Calculated properties

* Ba4BiCl5 (space group Immm): DFT-HSE06 (remark: doubtful: it includes the strain energy of another functional's geometry) heat of formation -2.33 eV atom⁻¹
* InAlSb2 (space group P4/mmm): DFT-HSE06 (remark: doubtful: it includes the strain energy of another functional's geometry) heat of formation 0.16 eV atom⁻¹
* PdAuAgIn (space group Pmmm): PET-OMat-S (machine-learned potential) heat of formation -0.28 eV atom⁻¹
* V5Os (space group Cmmm): MACE-MPA-0 (machine-learned potential) heat of formation -0.27 eV atom⁻¹